Compound	Case	Functional	Remark	Lower limit of log10 of the uptake-rate ratio Co(0001)/SiOCH at 150 °C	Upper limit of log10(R_Co(0001)/R_SiOCH) for uptake at 150 °C
bare Co(0001) versus methylated amorphous SiO2 (a model of SiOCH), with 2.8 Si-CH3 and 1.4 OH per nm²	initial uptake of bis(ethylcyclopentadienyl)ruthenium after the inhibitor ethanol (100 Pa; a full layer wherever it stays), precursor at 10 Pa	transition-state theory on optB88-vdW//r²SCAN+rVV10 (no better than guessing on published processes)	r2SCAN+rVV10 missed its lab check on sticking probabilities; first steps on ideal surfaces, not a film's selectivity; one patch of a glass that a learned potential made; the limits are for a further step that takes 1 s or no time; the slab may have a lower form; this approach missed its lab check on selectivity; uptake on Co(0001) is rough; uptake on SiOCH is rough	-13.5	-9.9